Calculated properties

formula  symmetry  theory  remark  alloy formation enthalpy from the Cmc21 parent compounds SiGe and SiC [meV per atom]
Si3GeC2  P21  SevenNet-l3i5 (machine-learned potential)  doubtful: the cell and its end members may not have kept one structure  -152.1